Simulation summary

Compound; Case; Method; Remark; Mean optical permittivity
vacancy-compensated Sb-doped Pca2₁ Hf₀.₅Zr₀.₅O₂, Sb on 12.5% of cation sites and vacancies on 3.12% of O sites; σ = 0, single SQS configuration, Hf₁₄Zr₁₄Sb₄O₆₂; r2SCAN+rVV10; not checked against measurements; 5.09
tetragonal (P42/nmc) ZrO₂:Sc with Sc at a cation-site fraction of 6.25% and compensating V_O at an O-site fraction of 1.56%; εxx = εyy = -2% referred to the polar phase's (001) plane, this phase's own lowest-energy orientation, one SQS realization, Zr₃₀Sc₂O₆₃; DFT (LDA); not checked against measurements; 5.56
tetragonal (P42/nmc) Hf₀.₅Zr₀.₅O₂:Gd with Gd at a cation-site fraction of 6.25% and compensating V_O at an O-site fraction of 1.56%; εxx = εyy = +1% referred to the polar phase's (111) plane, this phase's own lowest-energy orientation, one SQS realization, Hf₁₅Zr₁₅Gd₂O₆₃; DFT-PBEsol; "not checked against measurements; the tetragonal cell is distorted, and is tetragonal only on average"; 5.26
tetragonal (P42/nmc) Hf₀.₅Zr₀.₅O₂:Co with Co at a cation-site fraction of 3.12% and compensating V_O at an O-site fraction of 1.56%; σ = 0, single SQS configuration, Zr₁₆Hf₁₅CoO₆₃; DFT-r2SCAN; "not checked against measurements; the cell is held, and may deform if free"; 4.89
tetragonal (P42/nmc) Hf₀.₅Zr₀.₅O₂:Yb with Yb at a cation-site fraction of 6.25% and compensating V_O at an O-site fraction of 1.56%; σ = 0, single SQS configuration, Hf₁₅Zr₁₅Yb₂O₆₃; DFT (LDA); not checked against measurements; 5.34
tetragonal (P42/nmc) Hf₀.₅Zr₀.₅O₂ doped with Ge on 3.12% of the cation sites, plus uncompensated vacancies on 1.56% of the O sites; σ = 0, single SQS configuration, Zr₁₆Hf₁₅GeO₆₃; DFT-PBEsol; not checked against measurements; 5.45
monoclinic (P21/c) Hf0.5Zr0.5O2 with Ti on 25% of the cation sites; stress-free, one quasi-random Hf12Zr12Ti8O64 cell; DFT-HSE06; not checked against measurements; 4.71
tetragonal (P42/nmc) Hf0.5Zr0.5O2 with Ge on 6.25% of the cation sites and Ti on 6.25% of the cation sites; stress-free, one quasi-random Hf14Zr14Ge2Ti2O64 cell; DFT-HSE06; "not checked against measurements; the tetragonal cell is distorted, and is tetragonal only on average; the cell is held, and may deform if free"; 4.49
Ta-doped polar orthorhombic (Pca2_1) HfO₂ with Ta on 12.5% of the cation sites and compensating vacancies on 3.12% of the cation sites; σ = 0, single SQS configuration, Hf₂₇Ta₄O₆₄; DFT-HSE06; not checked against measurements; 4.50
tetragonal (P42/nmc) ZrO₂:La with La at a cation-site fraction of 12.5% and compensating V_O at an O-site fraction of 3.12%; εxx = εyy = 0% referred to the polar phase's (001) plane, this phase's own lowest-energy orientation, one SQS realization, Zr₂₈La₄O₆₂; DFT (LDA); "not checked against measurements; the tetragonal cell is distorted, and is tetragonal only on average"; 5.45
t-phase ZrO₂ (P42/nmc) doped with 3.12% La (cation-site basis) and 1.56% F (anion-site basis); σ = 0, single SQS configuration, Zr₃₁LaO₆₃F; DFT-r2SCAN; not checked against measurements; 5.02
cation–anion codoped Pca2₁ HfO₂ (Nb on 3.12% of cation sites, N on 1.56% of anion sites); σ = 0, single SQS configuration, Hf₃₁NbO₆₃N; r2SCAN+rVV10; not checked against measurements; 4.84
P21/c monoclinic phase of Hf₀.₅Zr₀.₅O₂ with Ba dopants at 6.25% of cation sites and charge-neutralizing O vacancies at 3.12% of sites; σ = 0, single SQS configuration, Hf₁₅Zr₁₅Ba₂O₆₂; DFT-PBEsol; not checked against measurements; 5.09
tetragonal (P42/nmc) HfO2 with Er on 6.25% of the cation sites and compensating vacancies on 1.56% of the O sites; clamped to the polar phase's (111) plane at 0% biaxial strain, in its own lowest orientation, one quasi-random Hf30Er2O63 cell; DFT-r2SCAN; "not checked against measurements; the tetragonal cell is distorted, and is tetragonal only on average"; 4.67
monoclinic (P21/c) ZrO2 with Gd on 6.25% of the cation sites, Ce on 3.12% of the cation sites and compensating vacancies on 1.56% of the O sites; stress-free, one quasi-random Zr29Gd2CeO63 cell; DFT-PBEsol; not checked against measurements; 5.32
monoclinic (P21/c) HfO2 with Co on 6.25% of the cation sites and compensating vacancies on 3.12% of the O sites; stress-free, one quasi-random Hf30Co2O62 cell; r2SCAN+rVV10; not checked against measurements; 4.56
monoclinic (P21/c) Hf0.5Zr0.5O2 with S on 6.25% of the anion sites; σ = 0, single SQS configuration, Hf₁₆Zr₁₆O₆₀S₄; DFT-HSE06; not checked against measurements; 4.82
cation-anion co-doped m-HfO₂ (P21/c), Sc on 3.12% of cation sites, F on 1.56% of anion sites; σ = 0, single SQS configuration, Hf₃₁ScO₆₃F; DFT-r2SCAN; not checked against measurements; 4.52
tetragonal (P42/nmc) Hf₀.₅Zr₀.₅O₂:Al with Al at a cation-site fraction of 12.5% and compensating V_O at an O-site fraction of 3.12%; σ = 0, single SQS configuration, Hf₁₄Zr₁₄Al₄O₆₂; r2SCAN+rVV10; "not checked against measurements; the tetragonal cell is distorted, and is tetragonal only on average"; 4.69
tetragonal HfO₂ (P42/nmc); epitaxially strained to the (011) plane of the polar phase at -1% biaxial strain, in its own lowest-energy orientation; DFT-r2SCAN; "not checked against measurements; the tetragonal cell is distorted, and is tetragonal only on average"; 4.70
vacancy-compensated Mn-doped Pca2₁ Hf₀.₅Zr₀.₅O₂, Mn on 9.38% of cation sites and vacancies on 4.69% of O sites; σ = 0, single SQS configuration, Zr₁₅Hf₁₄Mn₃O₆₁; DFT-r2SCAN; not checked against measurements; 4.82
cation–anion codoped Pca2₁ HfO₂ (La on 6.25% of cation sites, F on 3.12% of anion sites); σ = 0, single SQS configuration, Hf₃₀La₂O₆₂F₂; DFT-PBEsol; not checked against measurements; 5.05
lanthanum–gadolinium co-doped tetragonal HfO₂ (P42/nmc), on 6.25% and 6.25% of cation sites respectively, with 3.12% of O sites vacant as compensation; σ = 0, single SQS configuration, Hf₂₈La₂Gd₂O₆₂; DFT-HSE06; "not checked against measurements; the tetragonal cell is distorted, and is tetragonal only on average"; 4.37
P21/c Hf₀.₅Zr₀.₅O₂ with 9.38% of the cations replaced by Ge; σ = 0, single SQS configuration, Zr₁₅Hf₁₄Ge₃O₆₄; DFT-PBEsol; not checked against measurements; 5.08